Computed values

According to r2SCAN+rVV10, Bi4GeTe7 (P-3m1, #164) has a bulk elastic modulus of 32 GPa.
According to r2SCAN+rVV10, Ti2Bi (I4/mmm) has a bulk elastic modulus of 86 GPa.